Simulation summary

HfNbCuSi₂ (space group C2/m, no. 12), Zr_Nb, site fraction 1/6
functional: DFT (PBEsol)
electronic DOS in a window of about ±0.4 eV centered on the Fermi energy: 0.309 states/eV per atom

Y2Pt9Ag (space group P4/mmm), neutral Pt vacancy (site 4 of 4), 24-atom cell
functional: r2SCAN+rVV10
electronic DOS in a window of about ±0.4 eV centered on the Fermi energy: 0.728 states/eV per atom

Hf₅SnSb₂ (space group C2/c, no. 15), In_Sn, site fraction 1/4
functional: MS-PBEl
electronic DOS in a window of about ±0.4 eV centered on the Fermi energy: 0.683 states/eV per atom

TaCo (space group P6₃/mmc, no. 194), neutral Co_Ta (16-fold site), supercell size: 36 atoms
functional: r2SCAN meta-GGA
electronic DOS in a window of about ±0.4 eV centered on the Fermi energy: 1.066 states/eV per atom